Computed values

Crystal & Symmetry & Case & Functional & Remark & Result \\
\hline
OsAl & Pm-3m & Cd migration by the vacancy mechanism, on Al's site, paired with a vacancy of Al & DFT (r2SCAN) & - & Q$_B$(Cd, TS) from Bader charge analysis -0.47 e; μ(Cd) at the transition state 0.01 Bohr magnetons; relaxation volume at the saddle point 9.6 Å³; nearest cadmium-aluminum distance at the transition state 2.44 Å; nearest cadmium-osmium distance at the transition state 2.76 Å \\
Mo(110)-(2×1) with 0.5 ML of O in threefold hollow sites & - & surface Mo atom (bonded to O and 10 Mo, and to F of the adsorbate; 1.1 Å below the adsorbate-free surface's top heavy atom) beside intact adsorbed CF2, coverage 0.89 per nm² & RPBE ΔSCF on r²SCAN+rVV10 geometries & its lab check passed, but had no case like this & Mo 3d5/2 core-level binding energy (CLBE, Fermi-level reference, aligned to one measured peak) 228.09 eV; molybdenum 3d5/2 core-electron binding energy shift (ΔCEBE) from the same level in the substrate 0.19 eV \\
the gas-phase dissociation NbCl4(NHtBu)⁺ → NbCl3(NHtBu) + Cl⁺ & - & - & ωB97M-V//ωB97X-D3(BJ) & not checked against measurements; the ion is at best metastable & ΔE of dissociation at 0 K 7.17 eV \\
HfS$_2$ (P-3m1) with 4.17% of the Hf sites occupied by Re (6.2×10²⁰ cm⁻³) & - & bulk layered crystal, periodic array of neutral dopants, at the undoped r2SCAN+rVV10 lattice, no spin-orbit coupling & LAK on r²SCAN+rVV10 geometries & not checked against measurements; other states lie between the host-like edges & calculated energy gap change due to doping, between the band edges of host character -0.013 eV \\
a-InGaZnO$_4$ & - & H atom (neighbours Zn at 1.65 Å (which has 3 O), Ga at 1.73 Å (3 O); nearest O at 2.48 and 2.84 Å) at an O vacancy holding one H (charge 0; as H on metal; the missing O was bonded to 2 Ga and 1 Zn; nearest metals Ga at 1.7 Å, Ga at 1.8 Å, Zn at 2.0 Å, Zn at 3.8 Å and In at 3.8 Å) & DFT (r2SCAN) & not checked against measurements; a learned potential made the glass; it may ionize in a larger cell; this form is never the stable one in HSE06 & ¹H a$_{iso}$ 245 MHz; principal ¹H hyperfine coupling constant of least magnitude 241 MHz; middle eigenvalue of the ¹H hyperfine matrix (ordered by magnitude) 243 MHz; largest-magnitude principal value of the ¹H hyperfine tensor 249 MHz \\
monoclinic HfO2(001) on amorphous SiO2 & - & O atom (bonded to 1 Si at 1.60 Å and 1 Hf at 1.97 Å with an angle of 136°; 2.5 Å from the defect's centre; 0.8 Å into the amorphous SiO2 from the interface) at interstitial H (charge -1; 1.5 Å into the amorphous SiO2 from the interface) in a stack & hybrid DFT (HSE06) & one small model of the interface; atoms move off their sites & oxygen partial atomic charge (IAO scheme, ground state) -0.84 e \\
polar orthorhombic (Pca21) Hf0.5Zr0.5O2 with Ta on 12.5% of the cation sites and N on 6.25% of the anion sites & - & stress-free, one quasi-random Hf14Zr14Ta4O60N4 cell, uniform polarization reversal through the tetragonal structure & DFT (PBEsol) & not checked against measurements; the tetragonal structure is distorted & ΔE$_{sw}$ (switching barrier) 68.4 meV per formula unit; ΔE(reversed − initial), same dopant site occupancy -0.3 meV per formula unit; spontaneous polarisation along c, taken as half the switched charge 55.1 μC cm⁻² \\
gaseous As(SiH3) & - & name: (silyl)arsenic & G0W0@ωB97X-D3(BJ)//ωB97X-D3(BJ) & not checked against measurements & E$_B$ of occupied level 7 (numbered from the HOMO, degenerate levels grouped) 18.9 eV; E$_B$ of occupied level 8 (numbered from the HOMO, degenerate levels grouped) 20.0 eV \\
aqueous equilibrium [Ni(C2H4NO2)2(H2O)2] + C2H4NO2⁻ ⇌ [Ni(C2H4NO2)3]⁻ + 2 H2O & - & ligand, in any protonation state: glycinate & ωB97M-V/C-PCM//B3LYP-D4 with no outer waters & the same calculation in ωB97M-V/SMD missed its lab check & binding constant expressed as log10 K at 25 °C 11.0 \\
first reaction intermediate in the H$_3$O⁺-assisted hydrolytic scission of the Si–O linkage of SiF$_3$–OSiH$_3$ (modelling SiO$_2$) in water & - & 1 further explicit water, etchant at 1 mol/L, associative path; at this point: adduct & ωB97M-V/SMD//B3LYP-D4 & - & WBI of the Si–O bond to the leaving group 0.68; IAO partial charge of the central Si 2.06 e; IAO-derived partial atomic charge on the O being displaced -0.98 e \\
Mn_3 on clean RuO$_2$(110) & - & lowest flat-lying form & DFT (PBEsol) & the slab's magnetism may be an artefact & shortest intracluster Mn–Mn distance 2.49 Å; distance to the nearest surface O atom 1.84 Å; net Bader charge of the cluster 2.54 e; net spin magnetisation of the cluster by Hirshfeld partitioning 3.2 Bohr magnetons; energy to detach the cluster from the support with its shape held frozen (positive if bound) 9.86 eV \\
one F atom replacing one O atom in a-Ga$_2$O$_3$ & - & mean over sites & DD-PBE0 + transition-state theory with r²SCAN prefactors & a learned potential made the glass; not checked against measurements; a lower hop is often missed; one hop doesn't show how mobile it is & log₁₀(k/s⁻¹) for the lowest-barrier F hop to another site, q = +1, 100 °C -6.4; log₁₀(k/s⁻¹) for the lowest-barrier F hop to another site, q = +1, 250 °C -0.9; log₁₀(k/s⁻¹) for the lowest-barrier F hop to another site, q = +1, 400 °C 2.1 \\
nickel disilicide & Fm$\bar{3}$m & bound O–vacancy pair, with the vacancy on the Ni site,, O next to 2 Si, including the vacancy's formation, O taken from H2O with release of H2, removed Ni referred to the pure element & PBEsol on rescaled r²SCAN geometries & not checked against measurements & solution energy E$_{sol}$ excluding zero-point energy 3.00 eV; zero-point-corrected dissolution energy (zero-point term from r²SCAN) 2.80 eV \\
Pca2₁ HfO$_2$ with 12.5% Y on cation sites, compensated by vacancies on 3.12% of O sites & - & clamped to the polar phase's (111) plane at 0% biaxial strain, in its own lowest orientation, one quasi-random Hf28Y4O62 cell & DFT (PBEsol) & not checked against measurements & min(a$_{pc}$, b$_{pc}$, c$_{pc}$) 5.064 Å; pseudocubic lattice parameter b$_{pc}$, with a$_{pc}$ ≤ b$_{pc}$ ≤ c$_{pc}$ 5.111 Å; longest pseudocubic lattice parameter 5.231 Å \\
the gas-phase ligand exchange VCl4 + Al(C2H5)3 → V(C2H5)Cl3 + Al(C2H5)2Cl & - & - & r²SCAN-D4//ωB97X-D3(BJ) & not checked against measurements; part of the path wasn't followed, so the barrier may be higher & transition-state enthalpy at 298 K (relative to the separated reactants, doublet path) -24.2 kJ/mol \\
4H-carborundum & - & Be-P pair (BeSi–PSi), in its lowest form at each charge & DD-r²SCAN & not checked against measurements & lowest principal value of the force dipole tensor at defect charge q = 0 (positive when it dilates the crystal) -5.7 eV; intermediate eigenvalue of the elastic dipole tensor in charge state 0 (positive for lattice expansion) -3.6 eV; P$_1$ in the 0 charge state (elastic dipole principal values ordered P$_1$ ≥ P$_2$ ≥ P$_3$, positive for dilatation of the crystal) -2.7 eV \\
zinc monoselenide & - & Ti substitutional on Zn (TiZn), charge +2, atom: Se with 1 Ti at 2.42 Å and 3 Zn at 2.57 to 2.58 Å, 2.4 Å from the defect & r²SCAN ΔSCF & such values missed their lab check, which had only other elements & Se 3d core-level shift relative to the perfect crystal 0.94 eV; initial-state Se 3d binding-energy shift with respect to the pristine crystal 1.09 eV; final-state term of the Se 3d CLS (referenced to the defect-free bulk) -0.15 eV \\
β-Si$_3$N$_4$(0001) covered with OH (6.0 nm⁻²) and NH (6.0 nm⁻²) & - & band of the rock of CH3 bonded to Si (mixed with the antisymmetric Si-C stretch of CH3 bonded to Si; the 2nd highest in wavenumber of 3 such; 2 modes per cell) at the reacting site after the step O-H* + SiMe3(NMe2) → O-SiMe3* + HNMe2, 1.5 nm² cell & r²SCAN+rVV10 & such values missed their lab check in r2SCAN+rVV10; the product may have lower forms & harmonic vibrational frequency of the band's lowest mode 760 cm^-1; harmonic wave number of the uppermost mode in the band 768 cm^-1 \\
freestanding Hf$_{0.5}$Zr$_{0.5}$O$_2$ membrane with (101) faces and 8 cation layers, derived from the polar oIII polymorph (Pca2_1) & - & polar axis c, Hf and Zr in alternate planes, with 3 H2O taken up on each face per 37 Å² cell & r²SCAN+rVV10 & not checked against measurements; it may have no barrier to the lower form; sensitive to the arrangement of H; only metastable & electron potential energy in vacuum outside the positive polar surface minus that outside the negative one -2.56 eV \\
α-cristobalite SiO$_2$(101) surface with 4.9 single silanol groups/nm² & - & reaction O-Si(OH)(OEt)2* + H2O → O-Si(OH)2(OEt)* + EtOH (co-reactant's ligand exchange; following O-H* + Si(OEt)4 → O-Si(OEt)3* + EtOH and then O-Si(OEt)3* + H2O → O-Si(OH)(OEt)2* + EtOH; the grafted Si is bonded to one O of the surface), 1.63 nm² cell & transition-state theory on HSE06-D3(BJ)//r²SCAN+rVV10 with a ωB97M-V cluster correction & r2SCAN+rVV10 missed its lab check on barriers; a higher saddle may lie on the way & log10 surface reaction rate constant (s⁻¹, from the adsorbed state, 300 °C) 0.4; log10 surface reaction rate constant (s⁻¹, from the adsorbed state, 400 °C) 2.1 \\
HfO2 & Pca21 & La on Hf's site next to Ta on Hf's site, charge -1, spin 1/2, about C1 symmetry, nucleus: La with 8 O at 2.21 to 2.89 Å, part of the defect, 3.57 Å from the atom with the most spin & PBEsol on HSE06 geometries & hardly checked against measurements for such a metal; the electron may be partly the host's own; the isotropic part lacks core polarization & isotropic hyperfine constant a$_{iso}$ of ¹³⁹La -5.16 MHz; lanthanum-139 axial hyperfine parameter b (with A∥ = a + 2b) 1.26 MHz \\
gaseous CH2=CMeCOOMe & - & name: methyl methacrylate & G0W0@ωB97X-D3(BJ)//ωB97X-D3(BJ) & not checked against measurements & E$_B$ of occupied level 15 (numbered from the HOMO, degenerate levels grouped) 20.3 eV; E$_B$ of occupied level 16 (numbered from the HOMO, degenerate levels grouped) 22.5 eV; E$_B$ of occupied level 17 (numbered from the HOMO, degenerate levels grouped) 23.7 eV; E$_B$ of occupied level 18 (numbered from the HOMO, degenerate levels grouped) 25.7 eV; E$_B$ of occupied level 19 (numbered from the HOMO, degenerate levels grouped) 31.3 eV; E$_B$ of occupied level 20 (numbered from the HOMO, degenerate levels grouped) 33.8 eV \\
Mo3Si & Pm-3n & Li migration by the vacancy mechanism, on Mo's site, paired with a vacancy of Mo & optB86b-vdW on r²SCAN geometries & not checked against measurements; activation energies built on it missed their lab check & migration barrier in all three dimensions 2.27 eV; maximum saddle-point energy of the dopant-moving jumps, with the lowest dopant–vacancy pair as zero 1.16 eV \\
bare RuAl(110) & - & C atom (bonded to H and 2 C, and to Ru of the surface; one of 4 alike) of intact adsorbed (benzene)(1,3-cyclohexadiene)ruthenium, coverage 1.00 per nm² & r²SCAN+rVV10 & partly dissociated, with a bond stretched by over 18%; at best metastable, as a reacted form is lower & C–H bond length 1.09 Å; C-C bond length (min) 1.42 Å; C-C bond length (max) 1.49 Å; carbon–ruthenium bond distance to the surface 2.27 Å; vertical position with respect to the top non-H surface atom prior to adsorption 2.3 Å \\
wurtzite AlN & P63mc & Y on Al's site next to interstitial H, charge 0, spin 1/2, about Cs symmetry, nucleus: N with 4 Al at 1.88 to 1.91 Å, 2.27 Å from the atom with the most spin & r²SCAN on HSE06 geometries & this charge is never the stable one; in a test radical the isotropic part was over 25% off the all-electron value & isotropic hyperfine parameter A$_{iso}$ of ¹⁴N 12.2 MHz; axial part b of the ¹⁴N hyperfine interaction (A∥ = a$_{iso}$ + 2b) 4.06 MHz \\
one V atom on substrate-free monolayer 1H-MoSe$_2$ with one vacant Mo site & - & - & RPBE on r²SCAN+rVV10 geometries & the same calculation in r2SCAN+rVV10 missed its lab check & binding energy at the most stable site, relative to the free atom (positive = bound) 10.36 eV; transition-state energy for penetration relative to the free atom -4.48 eV; energy of the lowest-energy site referenced to the adatom on the pristine sheet -8.80 eV; E$_{TS}$ for penetration vs. adatom on the pristine sheet -2.92 eV \\
clean Co(0001) & - & Co atom (in C5H5Co; bonded to 5 C, and to 3 Co of the surface) of the adsorbed product of the step Co(C5H5)(CO)* → Co(C5H5)* + CO* (earlier: CoCp(CO)2 dissociates at its bond to CO), coverage 1.19 per nm² & RPBE ΔSCF on r²SCAN+rVV10 geometries & its lab check passed, but had no case like this; its calibration, in a metal, may not carry over; the product may have lower forms; about the mean of a spin-split line; less sure for a transition metal in a compound & Co 2p3/2 core-level binding energy (CLBE, Fermi-level reference, aligned to one measured peak) 778.25 eV \\
As on Ga's site near the interface of HfO2 on GaAs(110) & - & 7.1 Å into the GaAs from interface 2, the lower (110) face of GaAs against HfO2, at a site bonded to 4 As, Fermi level at the VBM of GaAs, against grey As and α-Ga & hybrid DFT (HSE06) & one site in one model; a hybrid's energy for a metal is a doubtful reference; not checked against measurements & formation energy, charge state +2 1.48 eV; formation energy, charge state +1 1.86 eV; formation energy, charge state 0 2.61 eV; formation energy, charge state -1 4.17 eV; formation energy, charge state -2 5.52 eV \\
gold dialuminide & Fm$\bar{3}$m & Cd diffusion by exchange with a vacancy, on Al's site, paired with a vacancy of Al & optB86b-vdW on r²SCAN geometries & not checked against measurements & solute–vacancy binding energy (positive = attractive) 0.06 eV \\
Si(111) with chlorine termination & - & reaction SiH4(g) + Cl* → SiH3* + HCl(g) (exchange with a surface group; the two bonds swap partners) at a surface Si atom, 1.15 nm² cell & transition-state theory on RPBE//r²SCAN+rVV10 & not checked against measurements; a lower path may exist & log10 of the gas-surface reaction rate per available site (s⁻¹) at a reactant partial pressure of 1 Torr and 400 °C -33.2; log10 of the gas-surface reaction rate per available site (s⁻¹) at a reactant partial pressure of 1 Torr and 600 °C -24.8; log10 of the gas-surface reaction rate per available site (s⁻¹) at a reactant partial pressure of 1 Torr and 800 °C -19.5; log10 of the gas-surface reaction rate per available site (s⁻¹) at a reactant partial pressure of 1 Torr and 1000 °C -15.8 \\
gaseous Bi(NMe2) & - & name: (dimethylamido)bismuth & G0W0@ωB97X-D3(BJ)//ωB97X-D3(BJ) & not checked against measurements; a ground state's spin is unsure & E$_B$ of occupied level 7 (numbered from the HOMO, degenerate levels grouped) 13.1 eV; E$_B$ of occupied level 8 (numbered from the HOMO, degenerate levels grouped) 13.8 eV; E$_B$ of occupied level 9 (numbered from the HOMO, degenerate levels grouped) 14.8 eV; E$_B$ of occupied level 10 (numbered from the HOMO, degenerate levels grouped) 15.0 eV; E$_B$ of occupied level 11 (numbered from the HOMO, degenerate levels grouped) 15.3 eV; E$_B$ of occupied level 12 (numbered from the HOMO, degenerate levels grouped) 17.2 eV \\
H-terminated Ge(100)-(2×1) (one H per dimer atom) & - & band of the N-C stretch of CH2 bonded to C and N (mixed with the N-C stretch of CH3 bonded to N; the lower in wavenumber of 2 such; one mode per cell) at the reacting site after the step Ge-H* + Hf(NEtMe)4 → Ge-Hf(NEtMe)3* + HNEtMe, 1.3 nm² cell & r²SCAN+rVV10 & not checked against measurements; the product may have lower forms & absolute IR intensity A per cell (E-field perpendicular to the surface) 14 km/mol \\